Computed values

ordered InP0.375As0.625 (P3m1, No. 156), Al incorporated on the In sublattice (Al_In) (site 3 of 8), on 1 of 24 sublattice sites / HSE06 (remark: doubtful: it includes the strain energy of another functional's geometry) / energy of substitution -0.53 eV